Calculated properties

Compound  Space group  Theory  Result
W5Nb3  Im-3m  PET-OMat-S (machine-learned potential)  lowest zone-centre optic mode frequency (negative when imaginary) 134.0 cm-1
ordered Zn0.5Hg0.5Se  P21/m  LDA  cell volume per atom 24.7 Å³/atom